DFT results

Within DFT (PBEsol), Sr2Fe2O5 (space group Pbcm) ([010] axis strained uniaxially by +0.8%) is found to have a net magnetic moment μ of 0.90 μ_B/atom.
NpOSe (space group P4/nmm) (+2.4% uniaxial strain along [100], other dimensions held) was studied in DFT (PBEsol), where its net magnetic moment μ equals 1.00 μ_B/atom.
Within rMS-RPBEl, CrAu4 (space group I4/m) is found to have a net magnetic moment μ of 0.77 μ_B/atom.
EuCa2Sn4 (space group Immm) was studied in PBEsol+SOC, where its net magnetic moment μ equals 1.00 μ_B/atom.
Within HISS, HgCoC4N4Se4 (space group I-4) (biaxially strained by -0.8% in the (001) plane) is found to have a net magnetic moment μ of 0.21 μ_B/atom.
Within r²SCAN+rVV10, Rh4CoAl5 (space group P4/mmm) is found to have a net magnetic moment μ of 0.05 μ_B/atom.
Zr4CoRh5Sn4 (space group Pm) was studied in r2SCAN meta-GGA, where its net magnetic moment μ equals 0.14 μ_B/atom.
Within HSE06 hybrid DFT, CrV2MoO6 (space group R3) (biaxially strained by -0.8% in the (0001) plane) (remark: doubtful) is found to have a net magnetic moment μ of 0.00 μ_B/atom.